Calculated properties

NaTaO$_3$ perovskite, coherently strained (111) film, biaxial ε$_∥$ = +2%, P21/c symmetry, referred to pseudocubic axes with c ≥ b ≥ a; PBEsol on r2SCAN+rVV10 geometries (remark: not checked against measurements); average sodium Born charge along a 1.09 e; site-averaged b-axis Born effective charge of sodium 1.09 e; average Born effective charge of Na along the c axis 1.10 e; average tantalum Born charge along a 8.39 e; site-averaged b-axis Born effective charge of tantalum 8.39 e; average Born effective charge of Ta along the c axis 8.41 e